DFT results

* dissociative ionization of gas-phase SiHF3 by electron impact to give SiF3⁺ + H + 2e⁻: ωB97M-V//ωB97X-D3(BJ) (remark: not checked against measurements) thermochemical threshold energy at 0 K 13.29 eV
* the gas-phase dissociative electron attachment e⁻ + MgEt(NH2) → MgEt + NH2⁻: PBE0-D3(BJ)//ωB97X-D3(BJ) (remark: not checked against measurements) thermochemical threshold energy at 0 K 2.80 eV
* gas-phase dissociative ionization e⁻ + CuCp(PH3) → CuCp⁺ + PH3 + 2 e⁻: B2GP-PLYP-D3(BJ)//ωB97X-D3(BJ) (remark: not checked against measurements) thermochemical threshold energy at 0 K 9.55 eV
* gas-phase ion-pair formation e⁻ + BH2(NHtBu) → BH2⁻ + NHtBu⁺ (rearranged) + e⁻: ωB97M-V//ωB97X-D3(BJ) (remark: not checked against measurements; a ground state's spin is unsure) thermochemical threshold energy at 0 K 10.54 eV